amorphous HfO2 with 6.7 OH per nm², C atom (in CH4AlO; bonded to 3 H and Al) of the adsorbed product of the step O-AlMe2* + H2O → O-AlMe(OH)* + CH4 (earlier: AlMe3 monomer binds at O-H and loses Me as CH4), coverage 0.84 per nm² | HSE06 ΔSCF on r²SCAN+rVV10 geometries (remark: not checked against measurements; one small patch, and a learned potential made the glass; the product may have lower forms) | core-level C 1s binding-energy shift (relative to C bonded to 3 H and Al in gaseous AlMe3): -1.26 eV
Ru(0001)-(2×2) with 0.25 ML of O in hcp sites, C atom (in C6H8Ru; bonded to 2 H and 2 C; one of 2 alike) of reacted (benzene)(1,3-cyclohexadiene)ruthenium (split into C6H8Ru (on O and Ru) and C6H6 (with no bond to the surface)), areal coverage of 0.99 per square nanometer | PBEsol ΔSCF on r²SCAN+rVV10 geometries (remark: not checked against measurements; other products may be lower) | core-level C 1s binding-energy shift (relative to C bonded to 2 H and 2 C in gaseous Ru(C6H6)(chd), after adding the adsorbate-free surface's work function): 0.35 eV
bare β-Si3N4(0001), C atom (bonded to O and Co, and to N of the surface; one of 2 alike) of intact adsorbed CoCp(CO)2, coverage 0.67 per nm² | HSE06 ΔSCF on r²SCAN+rVV10 geometries (remark: not checked against measurements; the surface is metastable, as it has a lower form; less sure, as electrons probably drifted into a level that the hole pulls down) | core-level C 1s binding-energy shift (relative to C bonded to O and Co in gaseous CoCp(CO)2): -0.11 eV
bare W(110) surface, C atom (in C6H14N; bonded to H, N and 2 C; one of 2 alike) of the adsorbed product of the step SiH3(NiPr2) → SiH3* + NiPr2*, areal coverage of 0.88 per square nanometer | RPBE ΔSCF on r²SCAN+rVV10 geometries (remark: not checked against measurements; the product may have lower forms) | core-level C 1s binding-energy shift (relative to C bonded to H, N and 2 C in gaseous SiH3(NiPr2), after adding the adsorbate-free surface's work function): -1.09 eV
low-cristobalite SiO2 (101) facet terminated by single silanols at 4.9/nm², C atom (bonded to 2 H, O and C; one of 5 alike) of intact adsorbed Ta(OEt)5, areal coverage of 0.61 per square nanometer | PBEsol ΔSCF on r²SCAN+rVV10 geometries (remark: not checked against measurements) | core-level C 1s binding-energy shift (relative to C bonded to 2 H, O and C in gaseous Ta(OEt)5): -0.32 eV
hydroxylated α-Al2O3(0001), with 15.3 bridging OH per nm², C atom (in a molecule with no bond to the surface; bonded to 3 H and C; one of 2 alike) of intact adsorbed 3-hexyne, coverage 0.73 per nm² | r²SCAN ΔSCF on r²SCAN+rVV10 geometries (remark: not checked against measurements) | core-level C 1s binding-energy shift (relative to C bonded to 3 H and C in gaseous hexyne): -0.95 eV | initial-state part of the C 1s shift (relative to C bonded to 3 H and C in gaseous hexyne): -0.08 eV | final-state (screening) part of the C 1s shift (relative to C bonded to 3 H and C in gaseous hexyne): -0.87 eV
bare Al(111), C atom (bonded to 2 F and C, and to Al of the surface; one of 2 alike) of intact adsorbed hexafluorobutadiene, coverage 0.91 per nm² | r²SCAN ΔSCF on r²SCAN+rVV10 geometries (remark: not checked against measurements; at best metastable, as a reacted form is lower) | core-level C 1s binding-energy shift (relative to C bonded to 2 F and C in gaseous C4F6, after adding the adsorbate-free surface's work function): -4.32 eV | initial-state part of the C 1s shift (relative to C bonded to 2 F and C in gaseous C4F6, after adding the adsorbate-free surface's work function): -1.83 eV | final-state (screening) part of the C 1s shift (relative to C bonded to 2 F and C in gaseous C4F6, after adding the adsorbate-free surface's work function): -2.49 eV
uncovered, distorted (100) face of TaN in its cubic phase, C atom (in CH3O; bonded to 3 H and O) of reacted SiMe3(OMe) (split into C3H9Si (on N) and CH3O (on Ta)), areal coverage of 0.65 per square nanometer | r²SCAN ΔSCF on r²SCAN+rVV10 geometries (remark: not checked against measurements; the thin slab distorts; the surface is metastable, as it has a lower form; the slab is probably too thin, so it may be 0.4 eV off; other products may be lower) | core-level C 1s binding-energy shift (relative to C bonded to 3 H and O in gaseous SiMe3(OMe), after adding the adsorbate-free surface's work function): -2.07 eV | initial-state part of the C 1s shift (relative to C bonded to 3 H and O in gaseous SiMe3(OMe), after adding the adsorbate-free surface's work function): 0.26 eV | final-state (screening) part of the C 1s shift (relative to C bonded to 3 H and O in gaseous SiMe3(OMe), after adding the adsorbate-free surface's work function): -2.33 eV